DFT results

With harmonic transition-state theory on r²SCAN+rVV10//rev-vdW-DF2, we obtain for the reaction CH3CH2I* → CH3CHI* + H* on Rh(111) precovered with 6.0 Cl per nm² (1.01 nm² cell) (remark: the same calculation in rev-vdW-DF2 missed its lab check on clean surfaces' barriers; the slab's lower magnetic state isn't used) a log10(kf/s⁻¹) at 200 °C of 3.4, a log10(kf/s⁻¹) at 300 °C of 5.0, a log10(kf/s⁻¹) at 400 °C of 6.1 and a log10 of the backward rate constant in site⁻¹ s⁻¹ at 300 °C and unit coverages of 7.2.